* amorphous SiO2 with 4.1 OH per nm², etch step (*O)3SiF + HF(g) → (*O)2SiF2 + *OH (HF breaking the Si-O back bond), at a site where one Si atom starts bonded to F at 1.59, O at 1.60, O at 1.63, O at 1.63 Å, 1.45 nm² cell: RPBE//r2SCAN+rVV10 (remark: not checked against measurements; one patch of a glass that a learned potential made; one site of one small amorphous model; the reference surface relaxed to a lower form; the surface is metastable, as it has a lower form) adsorption energy before reaction (negative if bound) -0.37 eV, reaction energy with the separated reactants as the zero of energy -0.79 eV, energy of reaction at the most stable site found, referenced to the separated reactants -1.30 eV
* Si(111) terminated by one H atom per outermost Si atom, reaction Si-H* + HfCl4 → Si-HfCl3* + HCl (ligand exchange on a hydrogen-ended surface), 1.15 nm² supercell: HSE06-D3(BJ)//r2SCAN+rVV10 (remark: not checked against measurements) adsorption energy before reaction (negative if bound) -0.57 eV, E_rxn (separated products vs. separated reactants) 1.13 eV, reaction energy from separated reactants to adsorbed products, before desorption 1.01 eV, E_des (product) 0.12 eV